DFT results

At the DD-PBE0 on HSE06 geometries level, a Se substitutional adjacent to a lattice vacancy in diamond cubic silicon (charge +1, spin 1/2, about Cs symmetry, nucleus: Si with 4 Si at 2.35 to 2.36 Å, 5.89 Å from the atom with the most spin) shows an atomic spin population (Voronoi partitioning) of 0.015 electrons.